A free-standing 1.02 nm diameter [100] nanowire of NbAs in I41md (16 atoms per repeat, as Nb8As8, 300 K, current along the wire) was studied in DFT (r2SCAN) (remark: not checked against measurements; partly reconstructed from the ideal cut; magnetic here, unlike the bulk, perhaps spuriously), where its ballistic Landauer conductance equals 3.00 G₀, its ballistic conductance per unit cross-sectional area equals 0.284 ×10¹⁵ S/m², its Sharvin conductance per unit area relative to the bulk value equals 5.63, its (σ/τ)/(σ/τ)_bulk at equal constant τ equals 2.99 and its ratio of majority-spin to total ballistic conductance equals 59 %.
A freestanding [110]-oriented nanowire, 1.02 nm in diameter, of NiSi2 in Fm-3m (24 atoms per repeat, as Ni8Si16, 300 K, current along the wire) was studied in RPBE on rescaled r2SCAN geometries (remark: not checked against measurements), where its ballistic conductance Gb with EF shifted by -0.2 eV equals 5.94 G₀, its ballistic conductance Gb with EF shifted by -0.1 eV equals 6.17 G₀, its ballistic conductance Gb with EF shifted by +0.1 eV equals 6.28 G₀ and its ballistic conductance Gb with EF shifted by +0.2 eV equals 7.13 G₀.
A freestanding [2-1-10]-oriented nanowire, 0.96 nm in diameter, of Os in P6_3/mmc (14 atoms per repeat, 300 K, current along the wire) was studied in DFT (r2SCAN) (remark: not checked against measurements; magnetic here, unlike the bulk, perhaps spuriously; functionals differ widely on its moments; another spin state competes), where its ballistic Landauer conductance equals 14.8 G₀, its ballistic conductance per unit cross-sectional area equals 1.59 ×10¹⁵ S/m², its Sharvin conductance per unit area relative to the bulk value equals 1.36, its (σ/τ)/(σ/τ)_bulk at equal constant τ equals 0.838 and its ratio of majority-spin to total ballistic conductance equals 51 %.
Within PBEsol on rescaled r2SCAN geometries, a freestanding [110]-oriented nanowire, 0.59 nm in diameter, of RhSi in P2_13 (14 atoms per repeat, as Rh7Si7, 300 K, current along the wire) (remark: not checked against measurements) is found to have a ballistic conductance Gb with EF shifted by -0.2 eV of 0.646 G₀, a ballistic conductance Gb with EF shifted by -0.1 eV of 1.01 G₀, a ballistic conductance Gb with EF shifted by +0.1 eV of 1.20 G₀ and a ballistic conductance Gb with EF shifted by +0.2 eV of 1.37 G₀.
Within PBEsol on rescaled r2SCAN geometries, a freestanding [100]-oriented nanowire, 0.47 nm in diameter, of Au in Fm-3m (4 atoms per repeat, 300 K, current along the wire) (remark: not checked against measurements) is found to have a ballistic conductance Gb with EF shifted by -0.2 eV of 2.94 G₀, a ballistic conductance Gb with EF shifted by -0.1 eV of 3.00 G₀, a ballistic conductance Gb with EF shifted by +0.1 eV of 3.00 G₀ and a ballistic conductance Gb with EF shifted by +0.2 eV of 3.07 G₀.
Within DFT (r2SCAN), a freestanding [111]-oriented nanowire, 0.93 nm in diameter, of Al3Sc in Pm-3m (28 atoms per repeat, as Al21Sc7, 300 K, current along the wire) (remark: not checked against measurements; magnetic here, unlike the bulk, perhaps spuriously; another spin state competes; the k-mesh may miscount a channel) is found to have a ballistic conductance Gb with EF shifted by -0.2 eV of 3.51 G₀, a ballistic conductance Gb with EF shifted by -0.1 eV of 1.75 G₀, a ballistic conductance Gb with EF shifted by +0.1 eV of 1.73 G₀ and a ballistic conductance Gb with EF shifted by +0.2 eV of 2.57 G₀.
A freestanding [100]-oriented nanowire, 1.85 nm in diameter, of IrAl in Pm-3m (60 atoms per repeat, as Al30Ir30, 300 K, current along the wire) was studied in DFT (r2SCAN) (remark: not checked against measurements; the k-mesh may miscount a channel), where its ballistic Landauer conductance equals 22.0 G₀, its ballistic conductance per unit cross-sectional area equals 0.634 ×10¹⁵ S/m², its Sharvin conductance per unit area relative to the bulk value equals 1.97 and its (σ/τ)/(σ/τ)_bulk at equal constant τ equals 1.69.
A freestanding [100]-oriented nanowire, 0.44 nm in diameter, of IrSi in Pnma (6 atoms per repeat, as Ir3Si3, 300 K, current along the wire) was studied in RPBE on rescaled r2SCAN geometries (remark: not checked against measurements; partly reconstructed from the ideal cut; gapped, so only thermal carriers conduct and the value is very unsure), where its ballistic Landauer conductance equals 0.216 G₀, its ballistic conductance per unit cross-sectional area equals 0.107 ×10¹⁵ S/m², its Sharvin conductance per unit area relative to the bulk value equals 0.542, its (σ/τ)/(σ/τ)_bulk at equal constant τ equals 0.421 and its ratio of majority-spin to total ballistic conductance equals 48 %.